Calculated properties

r²SCAN gives an extra Co atom in amorphous TiO2 (charge +2, mean over cells' lowest sites) (remark: a learned potential made the glass) a Co Bader charge of 1.42 e and a net spin moment of 3 Bohr magnetons.